Formula	Space group	System	Method	Remark	Result
Cu3Au-type ZnPt₃	-	at the lattice parameters of MnPt₃	HSE06	-	average DOS within approximately ±0.2 eV of the Fermi level 0.627 states/eV per atom; average band velocity magnitude at EF 5.958 10⁵ m/s
Ag1 Ca2 In1	Fm3̄m	-	OFR2	-	average DOS within approximately ±0.2 eV of the Fermi level 0.626 states/eV per atom; average band velocity magnitude at EF 6.671 10⁵ m/s
quaternary Heusler MnCoNiSn	-	ε_biax = +0.5% in the (001) plane	r2SCAN	-	average DOS within approximately ±0.2 eV of the Fermi level 0.236 states/eV per atom; average band velocity magnitude at EF 7.444 10⁵ m/s; spin polarisation near the Fermi level 30.99 %; largest atomic spin magnetic moment 3.881 μB; strain energy Es 0.391 meV atom⁻¹; average in-plane stress (tensile positive) 0.985 GPa
Mo1 N2 Ta1	Pmn2₁	-	PBEsol	-	average DOS within approximately ±0.2 eV of the Fermi level 0.521 states/eV per atom; Voigt–Reuss–Hill shear modulus 45.97 GPa; VRH-averaged elastic modulus E 130.2 GPa; Poisson's ratio (Hill) 0.416; polycrystalline longitudinal elastic wave velocity vl 5.556 km/s; polycrystalline transverse sound velocity 2.106 km/s
Mo1 Si6 Zr1	P4/mmm	at the lattice parameters of ZrMoAl₆	r2SCAN+rVV10	-	average DOS within approximately ±0.2 eV of the Fermi level 0.570 states/eV per atom; spin polarisation near the Fermi level -4.35 %; largest atomic spin magnetic moment 0.618 μB
Ag3 Au2	R3̄m	at the lattice parameters of Ni₂Ag₃	rVV10	-	average DOS within approximately ±0.2 eV of the Fermi level 0.247 states/eV per atom
Ni1 Si1 Zr1	P6₃mc	at the lattice parameters of TiNiSi	AM05	-	average DOS within approximately ±0.2 eV of the Fermi level 0.256 states/eV per atom
Ge4 Mo1 Zr1	Cmmm	at the lattice parameters of WMoGe₄	HSE06	-	average DOS within approximately ±0.2 eV of the Fermi level 0.282 states/eV per atom
ordered Ba₀.₅Sr₀.₅Zn	P4/mmm	-	rSCAN	-	average DOS within approximately ±0.2 eV of the Fermi level 0.658 states/eV per atom; average band velocity magnitude at EF 4.981 10⁵ m/s
Cd2SnPbAs4	I-42m	-	HSE06	-	average DOS within approximately ±0.2 eV of the Fermi level 0.042 states/eV per atom
Mg2 Sc1	Fd3̄m	-	PBEsol+SOC	-	average DOS within approximately ±0.2 eV of the Fermi level 1.237 states/eV per atom
Ca1 Ir2 Zr2	I4/mmm	-	mBEEF	-	average DOS within approximately ±0.2 eV of the Fermi level 0.695 states/eV per atom
Ag2 Ti1	P6/mmm	-	PBEsol	-	average DOS within approximately ±0.2 eV of the Fermi level 0.826 states/eV per atom; average band velocity magnitude at EF 3.842 10⁵ m/s; Voigt–Reuss–Hill shear modulus 43.12 GPa; VRH-averaged elastic modulus E 116.6 GPa; energy difference ΔE with respect to the P4/nmm phase 85.35 meV atom⁻¹; Poisson's ratio (Hill) 0.352
Ge3 La1 Os1	I4mm	-	PBEsol+SOC	-	average DOS within approximately ±0.2 eV of the Fermi level 0.396 states/eV per atom
Ti3Sn	Pm-3m	-	PBEsol+SOC	-	average DOS within approximately ±0.2 eV of the Fermi level 1.458 states/eV per atom; average band velocity magnitude at EF 1.866 10⁵ m/s
In1 Mn2 Rh1	F4̄3m	-	PBEsol	not the ground state	average DOS within approximately ±0.2 eV of the Fermi level 1.004 states/eV per atom; average band velocity magnitude at EF 2.282 10⁵ m/s; spin polarisation near the Fermi level -50.74 %; C11 119.0 GPa; C12 131.3 GPa; C44 94.65 GPa